According to spin-polarized r2SCAN+rVV10 on geometries relaxed without spin, a T-phase (P4mm) PbTiO3 (001) layer between two grounded V (001) contacts (16 cation planes thick, ending in TiO2 below and PbO above, bcc V strained to fit the film, abrupt single-domain model, polarized away from the top interface) (remark: the same calculation in HSE06 missed its lab check; the electrode is strained by up to 7.9%; sensitive to the k-mesh; carriers spilled into the film in r2SCAN+rVV10, so barriers and fields reflect a pinned band edge, not the interface) has an electron barrier height for polarization directed away from the interface of -0.03 eV, an electron injection barrier at the electrode to which the polarization points of -0.24 eV, a hole barrier height for polarization directed away from the interface of 2.03 eV and a hole SBH at the interface on the head side of the polarization vector of 2.24 eV.
According to spin-polarized r2SCAN+rVV10 on geometries relaxed without spin, a short-circuited metal-ferroelectric-metal capacitor of P4mm PbTiO3(001) with MoO2-terminated SrMoO3(001) as the metal (17 cation planes thick, ending in PbO, cubic perovskite SrMoO3 strained to fit the film, abrupt single-domain model) (remark: the same calculation in HSE06 missed its lab check; sensitive to the k-mesh; carriers spilled into the film in r2SCAN+rVV10, so barriers and fields reflect a pinned band edge, not the interface) has an electron barrier height for polarization directed away from the interface of 0.35 eV, an electron injection barrier at the electrode to which the polarization points of -0.60 eV, a hole barrier height for polarization directed away from the interface of 1.64 eV and a hole SBH at the interface on the head side of the polarization vector of 2.59 eV.
According to PBEsol on r2SCAN+rVV10 geometries, a tetragonal P4mm KNbO3(001) slab between two Ru-terminated RuAl(001) contacts held at the same potential (17 cation planes thick, ending in KO, CsCl-type RuAl strained to fit the film, abrupt single-domain model) (remark: the same calculation in HSE06 missed its lab check; the electrode is strained by up to 5.8%; sensitive to the k-mesh; carriers spilled into the film in r2SCAN+rVV10, so barriers and fields reflect a pinned band edge, not the interface) has an electron barrier height for polarization directed away from the interface of 0.03 eV, an electron injection barrier at the electrode to which the polarization points of -0.36 eV, a hole barrier height for polarization directed away from the interface of 1.52 eV and a hole SBH at the interface on the head side of the polarization vector of 1.91 eV.
According to HSE06 band edges on the r2SCAN+rVV10 line-up, an MFM capacitor at V = 0 (film: Pca21 Hf0.5Zr0.5O2 (001), both electrodes: Mo (110)) (8 cation planes thick, ordered alloy, bcc Mo strained to fit the film, abrupt single-domain model, polarization counted from cubic fluorite, with 1/2 O removed and 1/2 F added for each outermost cation at its top interface, polarized away from the top interface) (remark: this method missed its lab check) has an electron barrier height for polarization directed away from the interface of 1.98 eV, an electron injection barrier at the electrode to which the polarization points of 1.85 eV, a hole barrier height for polarization directed away from the interface of 3.79 eV and a hole SBH at the interface on the head side of the polarization vector of 3.92 eV.
According to LDA on r2SCAN+rVV10 geometries, a wurtzite Al0.67Sc0.33N(0001) capacitor with Ti-terminated TiB2(0001) electrodes under short-circuit boundary conditions (8 cation planes thick, ordered alloy with zigzag chains of the rarer cation, AlB2-type TiB2 strained to fit the film, abrupt single-domain model) (remark: the same calculation in HSE06 missed its lab check; the electrode is strained by up to 6.8%; sensitive to spin) has an electron barrier height for polarization directed away from the interface of 0.40 eV, an electron injection barrier at the electrode to which the polarization points of 1.38 eV, a hole barrier height for polarization directed away from the interface of 2.49 eV and a hole SBH at the interface on the head side of the polarization vector of 1.51 eV.
At the PBEsol on r2SCAN+rVV10 geometries level, a shorted capacitor of tetragonal (P4mm) PbZr0.5Ti0.5O3 (001) between Pt(001) electrodes (17 cation planes thick, ending in PbO, ordered alloy, fcc Pt strained to fit the film, abrupt single-domain model) (remark: the same calculation in HSE06 missed its lab check) shows an electron barrier height for polarization directed away from the interface of 1.65 eV, an electron injection barrier at the electrode to which the polarization points of 1.22 eV, a hole barrier height for polarization directed away from the interface of 0.74 eV and a hole SBH at the interface on the head side of the polarization vector of 1.18 eV.
At the PBEsol with a finer k-mesh on r2SCAN+rVV10 geometries level, a T-phase (P4mm) PbTiO3 (001) layer between two grounded Pt (001) contacts (9 cation planes thick, ending in TiO2, fcc Pt strained to fit the film, abrupt single-domain model) (remark: the same calculation in HSE06 missed its lab check; the film is so thin that its interfaces distort its middle; a band edge is near the Fermi level in r2SCAN+rVV10, so carriers may spill into the film) shows an electron barrier height for polarization directed away from the interface of 0.60 eV, an electron injection barrier at the electrode to which the polarization points of -0.01 eV, a hole barrier height for polarization directed away from the interface of 1.05 eV and a hole SBH at the interface on the head side of the polarization vector of 1.67 eV.
According to HSE06 band edges on the r2SCAN+rVV10 line-up, a shorted capacitor of polar (Pca21) ZrO2 (001) between O-ended RuO2(100) electrodes (8 cation planes thick, rutile RuO2 strained to fit the film, abrupt single-domain model, polarization counted from cubic fluorite, polarity named as it started) (remark: this method missed its lab check; the film's middle turned into the tetragonal phase; an electrode reconstructed; sensitive to spin) has an electron barrier height for polarization directed away from the interface of 3.16 eV, an electron injection barrier at the electrode to which the polarization points of 3.22 eV, a hole barrier height for polarization directed away from the interface of 2.60 eV and a hole SBH at the interface on the head side of the polarization vector of 2.54 eV.
According to RPBE on r2SCAN+rVV10 geometries, a short-circuited metal-ferroelectric-metal capacitor of P4mm BaTiO3(001) with RuO2-terminated SrRuO3(001) as the metal (17 cation planes thick, ending in BaO, at -1% biaxial strain, cubic perovskite SrRuO3 strained to fit the film, abrupt single-domain model) (remark: the same calculation in HSE06 missed its lab check; sensitive to spin; a band edge is near the Fermi level in r2SCAN+rVV10, so carriers may spill into the film) has an electron barrier height for polarization directed away from the interface of 0.95 eV, an electron injection barrier at the electrode to which the polarization points of 0.03 eV, a hole barrier height for polarization directed away from the interface of 0.97 eV and a hole SBH at the interface on the head side of the polarization vector of 1.88 eV.
At the LDA on r2SCAN+rVV10 geometries level, a shorted capacitor of wurtzite Al0.67Sc0.33N (0001) between Pt(111) electrodes (8 cation planes thick, ordered alloy with zigzag chains of the rarer cation, at -1% biaxial strain, fcc Pt strained to fit the film, abrupt single-domain model) (remark: the same calculation in HSE06 missed its lab check) shows an electron barrier height for polarization directed away from the interface of 1.63 eV, an electron injection barrier at the electrode to which the polarization points of 1.96 eV, a hole barrier height for polarization directed away from the interface of 1.28 eV and a hole SBH at the interface on the head side of the polarization vector of 0.96 eV.
At the RPBE on r2SCAN+rVV10 geometries level, a shorted capacitor of monoclinic (P21/c) Hf0.5Zr0.5O2 (001) between Si-ended CoSi2(001) electrodes (8 cation planes thick, ordered alloy, clamped to the polar phase's lattice, twofold axis a along the polar phase's long axis, fluorite-type CoSi2 strained to fit the film, abrupt single-domain model) (remark: the same calculation in HSE06 missed its lab check; the electrode is strained by up to 5.1%) shows an interfacial EC − EF (top and bottom average) of 0.67 eV and an EF − E_VBM (mean of both interfaces) of 3.27 eV.
According to PBEsol on r2SCAN+rVV10 geometries, an MFM capacitor at V = 0 (film: Pca21 Hf0.5Zr0.5O2 (111), both electrodes: Ru (0001)) (6 cation planes thick, ordered alloy, hcp Ru strained to fit the film, abrupt single-domain model, polarization counted from cubic fluorite, with 1/2 O removed for each outermost cation at its top interface, polarized away from the top interface) (remark: the same calculation in HSE06 missed its lab check) has an electron barrier height for polarization directed away from the interface of 1.36 eV, an electron injection barrier at the electrode to which the polarization points of 1.72 eV, a hole barrier height for polarization directed away from the interface of 2.65 eV and a hole SBH at the interface on the head side of the polarization vector of 2.28 eV.
According to PBEsol on r2SCAN+rVV10 geometries, the VN(001)/w-AlN(0001)/VN(001) heterostructure under short-circuit boundary conditions (8 cation planes thick, rock-salt VN strained to fit the film, abrupt single-domain model) (remark: the same calculation in HSE06 missed its lab check; the electrode is strained by up to 7.3%; an electrode reconstructed; sensitive to spin) has an electron barrier height for polarization directed away from the interface of 1.65 eV, an electron injection barrier at the electrode to which the polarization points of 1.78 eV, a hole barrier height for polarization directed away from the interface of 2.57 eV and a hole SBH at the interface on the head side of the polarization vector of 2.45 eV.
According to HSE06 band edges on the r2SCAN+rVV10 line-up, an MFM capacitor at V = 0 (film: Pca21 HfO2 (001), both electrodes: Pt (111)) (8 cation planes thick, fcc Pt strained to fit the film, abrupt single-domain model, polarization counted from cubic fluorite) (remark: this method missed its lab check; the electrode is strained by up to 6.2%; an electrode reconstructed) has an electron barrier height for polarization directed away from the interface of 3.52 eV, an electron injection barrier at the electrode to which the polarization points of 3.77 eV, a hole barrier height for polarization directed away from the interface of 2.64 eV and a hole SBH at the interface on the head side of the polarization vector of 2.39 eV.
According to LDA on r2SCAN+rVV10 geometries, a shorted capacitor of polar (Pca21) HfO2 (001) between Cu(111) electrodes (8 cation planes thick, fcc Cu strained to fit the film, abrupt single-domain model, polarization counted from cubic fluorite) (remark: the same calculation in HSE06 missed its lab check; the electrode is strained by up to 5.3%) has an electron barrier height for polarization directed away from the interface of 2.16 eV, an electron injection barrier at the electrode to which the polarization points of 2.35 eV, a hole barrier height for polarization directed away from the interface of 2.18 eV and a hole SBH at the interface on the head side of the polarization vector of 1.98 eV.
According to LDA on r2SCAN+rVV10 geometries, a shorted capacitor of tetragonal (P4mm) BaTiO3 (001) between Rh(001) electrodes (16 cation planes thick, ending in TiO2 below and BaO above, fcc Rh strained to fit the film, abrupt single-domain model, polarized toward the top interface) (remark: the same calculation in HSE06 missed its lab check; a band edge may be pinned at the Fermi level) has an electron barrier height for polarization directed away from the interface of 0.29 eV, an electron injection barrier at the electrode to which the polarization points of 0.55 eV, a hole barrier height for polarization directed away from the interface of 1.50 eV and a hole SBH at the interface on the head side of the polarization vector of 1.24 eV.
At the PBEsol with a finer k-mesh on r2SCAN+rVV10 geometries level, a T-phase (P4mm) KNbO3 (001) layer between two grounded Pd (001) contacts (17 cation planes thick, ending in NbO2, fcc Pd strained to fit the film, abrupt single-domain model) (remark: the same calculation in HSE06 missed its lab check; sensitive to the k-mesh; carriers spilled into the film in r2SCAN+rVV10, so barriers and fields reflect a pinned band edge, not the interface) shows an electron barrier height for polarization directed away from the interface of -0.01 eV, an electron injection barrier at the electrode to which the polarization points of -0.34 eV, a hole barrier height for polarization directed away from the interface of 1.56 eV and a hole SBH at the interface on the head side of the polarization vector of 1.89 eV.
According to PBEsol on r2SCAN+rVV10 geometries, the short-circuited Au/o-Hf0.5Zr0.5O2/Au heterostructure (polar Pca2_1 phase, all layers (111)-oriented) (6 cation planes thick, ordered alloy, fcc Au strained to fit the film, abrupt single-domain model, polarization counted from cubic fluorite) (remark: the same calculation in HSE06 missed its lab check; the electrode is strained by up to 7.2%; an electrode reconstructed) has an electron barrier height for polarization directed away from the interface of 2.25 eV, an electron injection barrier at the electrode to which the polarization points of 1.91 eV, a hole barrier height for polarization directed away from the interface of 1.78 eV and a hole SBH at the interface on the head side of the polarization vector of 2.12 eV.
At the r2SCAN+rVV10 level, a short-circuited metal-ferroelectric-metal capacitor of P4mm PbTiO3(001) with IrO2-terminated SrIrO3(001) as the metal (17 cation planes thick, ending in PbO, cubic perovskite SrIrO3 strained to fit the film, abrupt single-domain model) (remark: the same calculation in HSE06 missed its lab check; a band edge is near the Fermi level in r2SCAN+rVV10, so carriers may spill into the film) shows an electron barrier height for polarization directed away from the interface of 1.25 eV, an electron injection barrier at the electrode to which the polarization points of 0.15 eV, a hole barrier height for polarization directed away from the interface of 0.75 eV and a hole SBH at the interface on the head side of the polarization vector of 1.85 eV.
At the LDA on r2SCAN+rVV10 geometries level, an MFM capacitor at V = 0 (film: Pca21 HfO2 (001), both electrodes: Nb (110)) (8 cation planes thick, bcc Nb strained to fit the film, abrupt single-domain model, polarization counted from cubic fluorite) (remark: the same calculation in HSE06 missed its lab check) shows an electron barrier height for polarization directed away from the interface of 1.21 eV, an electron injection barrier at the electrode to which the polarization points of 1.45 eV, a hole barrier height for polarization directed away from the interface of 3.12 eV and a hole SBH at the interface on the head side of the polarization vector of 2.88 eV.
According to RPBE on r2SCAN+rVV10 geometries, a shorted capacitor of wurtzite GaN (0001) between N-ended WN(0001) electrodes (8 cation planes thick, NiAs-type WN strained to fit the film, abrupt single-domain model) (remark: the same calculation in HSE06 missed its lab check; an electrode reconstructed; in GaN, electron barriers came out too high and hole barriers too low) has an electron barrier height for polarization directed away from the interface of 1.33 eV, an electron injection barrier at the electrode to which the polarization points of 1.39 eV, a hole barrier height for polarization directed away from the interface of 0.69 eV and a hole SBH at the interface on the head side of the polarization vector of 0.64 eV.
According to LDA on r2SCAN+rVV10 geometries, a T-phase (P4mm) BaTiO3 (001) layer between two grounded Al (001) contacts (16 cation planes thick, ending in TiO2 below and BaO above, fcc Al strained to fit the film, abrupt single-domain model, polarized toward the top interface, polarity named as it started) (remark: the same calculation in HSE06 missed its lab check; the film lost most of its polarization as it relaxed; an electrode reconstructed; carriers spilled into the film in r2SCAN+rVV10, so barriers and fields reflect a pinned band edge, not the interface; rough, as the potential in the film isn't linear) has an electron barrier height for polarization directed away from the interface of -0.22 eV, an electron injection barrier at the electrode to which the polarization points of -0.61 eV, a hole barrier height for polarization directed away from the interface of 1.93 eV and a hole SBH at the interface on the head side of the polarization vector of 2.31 eV.
According to RPBE on r2SCAN+rVV10 geometries, a wurtzite AlN(0001) film sandwiched between Ni-terminated NiAl(001) electrodes under short-circuit conditions (8 cation planes thick, CsCl-type NiAl strained to fit the film, abrupt single-domain model) (remark: the same calculation in HSE06 missed its lab check; the electrode is strained by up to 6.0%) has an electron barrier height for polarization directed away from the interface of 2.96 eV, an electron injection barrier at the electrode to which the polarization points of 2.40 eV, a hole barrier height for polarization directed away from the interface of 1.36 eV and a hole SBH at the interface on the head side of the polarization vector of 1.92 eV.
According to PBEsol on r2SCAN+rVV10 geometries, a T-phase (P4mm) PbTiO3 (001) layer between two grounded Pd (001) contacts (16 cation planes thick, ending in TiO2 below and PbO above, fcc Pd strained to fit the film, abrupt single-domain model, polarized away from the top interface) (remark: the same calculation in HSE06 missed its lab check; carriers spilled into the film in r2SCAN+rVV10, so barriers and fields reflect a pinned band edge, not the interface) has an electron barrier height for polarization directed away from the interface of 1.22 eV, an electron injection barrier at the electrode to which the polarization points of -0.11 eV, a hole barrier height for polarization directed away from the interface of 0.37 eV and a hole SBH at the interface on the head side of the polarization vector of 1.70 eV.
According to PBEsol on r2SCAN+rVV10 geometries, an MFM capacitor at V = 0 (film: Pca21 Hf0.5Zr0.5O2 (001), both electrodes: W (110)) (8 cation planes thick, ordered alloy, bcc W strained to fit the film, abrupt single-domain model, polarization counted from cubic fluorite, with 1/2 O removed and 1/2 N added for each outermost cation at its top interface, polarized away from the top interface) (remark: the same calculation in HSE06 missed its lab check) has an electron barrier height for polarization directed away from the interface of 1.43 eV, an electron injection barrier at the electrode to which the polarization points of 1.62 eV, a hole barrier height for polarization directed away from the interface of 2.63 eV and a hole SBH at the interface on the head side of the polarization vector of 2.43 eV.
At the r2SCAN+rVV10 level, a shorted capacitor of polar (Pca21) Hf0.5Zr0.5O2 (001) on W(110) and under Mo(110) (8 cation planes thick, ordered alloy, bcc W and bcc Mo strained to fit the film, abrupt single-domain model, polarization counted from cubic fluorite, polarized toward the top interface) (remark: the same calculation in HSE06 missed its lab check) shows an electron barrier height for polarization directed away from the interface of 1.55 eV, an electron injection barrier at the electrode to which the polarization points of 1.43 eV, a hole barrier height for polarization directed away from the interface of 3.06 eV and a hole SBH at the interface on the head side of the polarization vector of 3.18 eV.
According to r2SCAN+rVV10, a tetragonal P4mm BaTiO3(001) slab between two Ir-terminated IrAl(001) contacts held at the same potential (17 cation planes thick, ending in BaO, CsCl-type IrAl strained to fit the film, abrupt single-domain model) (remark: the same calculation in HSE06 missed its lab check; the electrode is strained by up to 6.2%; carriers spilled into the film in r2SCAN+rVV10, so barriers and fields reflect a pinned band edge, not the interface) has an electron barrier height for polarization directed away from the interface of -0.33 eV, an electron injection barrier at the electrode to which the polarization points of 0.67 eV, a hole barrier height for polarization directed away from the interface of 2.57 eV and a hole SBH at the interface on the head side of the polarization vector of 1.57 eV.
According to PBEsol with a finer k-mesh on r2SCAN+rVV10 geometries, an MFM capacitor at V = 0 (film: Pca21 HfO2 (001), both electrodes: Ag (111)) (8 cation planes thick, fcc Ag strained to fit the film, abrupt single-domain model, polarization counted from cubic fluorite) (remark: the same calculation in HSE06 missed its lab check) has an electron barrier height for polarization directed away from the interface of 2.40 eV, an electron injection barrier at the electrode to which the polarization points of 2.01 eV, a hole barrier height for polarization directed away from the interface of 1.97 eV and a hole SBH at the interface on the head side of the polarization vector of 2.36 eV.
At the RPBE on r2SCAN+rVV10 geometries level, a shorted metal-ferroelectric-metal structure of Pca2_1 ZrO2(001) with N-terminated WN(0001) as top and bottom electrodes (8 cation planes thick, NiAs-type WN strained to fit the film, abrupt single-domain model, polarization counted from cubic fluorite) (remark: the same calculation in HSE06 missed its lab check; the electrode is strained by up to 6.8%; an electrode reconstructed) shows an electron barrier height for polarization directed away from the interface of 1.10 eV, an electron injection barrier at the electrode to which the polarization points of 2.67 eV, a hole barrier height for polarization directed away from the interface of 2.88 eV and a hole SBH at the interface on the head side of the polarization vector of 1.31 eV.
According to LDA on r2SCAN+rVV10 geometries, a shorted capacitor of polar (Pca21) Hf0.5Zr0.5O2 (001) between Ti-ended TiN(111) electrodes (8 cation planes thick, ordered alloy, rock-salt TiN strained to fit the film, abrupt single-domain model, polarization counted from cubic fluorite, with 1/2 F added for each outermost cation at its top interface, polarized toward the top interface) (remark: the same calculation in HSE06 missed its lab check; sensitive to spin) has an electron barrier height for polarization directed away from the interface of 0.76 eV, an electron injection barrier at the electrode to which the polarization points of 0.61 eV, a hole barrier height for polarization directed away from the interface of 3.24 eV and a hole SBH at the interface on the head side of the polarization vector of 3.39 eV.
According to TASK on r2SCAN+rVV10 geometries, a short-circuited metal-ferroelectric-metal capacitor of P4mm PbTiO3(001) with SrO-terminated SrRuO3(001) as the metal (17 cation planes thick, ending in TiO2, cubic perovskite SrRuO3 strained to fit the film, abrupt single-domain model, with Al in place of all the outermost cations at its top interface, polarized toward the top interface) (remark: the same calculation in HSE06 missed its lab check; carriers spilled into the film in r2SCAN+rVV10, so barriers and fields reflect a pinned band edge, not the interface) has an electron barrier height for polarization directed away from the interface of 2.45 eV, an electron injection barrier at the electrode to which the polarization points of 1.31 eV, a hole barrier height for polarization directed away from the interface of 0.07 eV and a hole SBH at the interface on the head side of the polarization vector of 1.21 eV.
According to HSE06 band edges on the r2SCAN+rVV10 line-up, a wurtzite AlN(0001) film sandwiched between O-terminated RuO2(101) electrodes under short-circuit conditions (8 cation planes thick, rutile RuO2 strained to fit the film, single domain) (remark: this method missed its lab check; an electrode reconstructed; an interface reacted) has an electron barrier height for polarization directed away from the interface of 4.23 eV, an electron injection barrier at the electrode to which the polarization points of 2.83 eV, a hole barrier height for polarization directed away from the interface of 1.41 eV and a hole SBH at the interface on the head side of the polarization vector of 2.80 eV.